Formula, Symmetry, System, Functional, Calculated lowest direct band-gap energy E_dir [eV]
Al1 C1 N1 Si1, "P3m1, No. 156", -1.5% (11-20) biaxial strain, HSE, 5.537
O3 Te1, "R-3c, No. 167", "+2.4% (0001) biaxial strain, out-of-plane dimension fixed", LAK, 1.765